First-principles data

Mn5O6 (C2)
functional: r²SCAN+U
formation energy: -1.95 eV/atom

Rb2GeF6 (P63mc)
functional: r2SCAN
electronic permittivity by r2SCAN: 2.02

BaPN2I (C222_1)
functional: r²SCAN+rVV10
bulk modulus: 49 GPa

Li3NbO4 (P2/c)
functional: HSE06
theoretical least direct gap: 5.67 eV
density: 3.98 g/cm³

Pd2O3 (R-3c)
functional: PBE
shear modulus: 26 GPa
Young's modulus: 75 GPa

NbNi2 (Fd-3m)
functional: r2SCAN
net magnetic moment: 0.47 μB/atom

Cr7O12 (P-1)
functional: r²SCAN+U
net magnetic moment: 0.95 μB/atom

Rb2NiMnBr6 (P4/mbm)
functional: r²SCAN+U+rVV10
formation energy: -1.36 eV/atom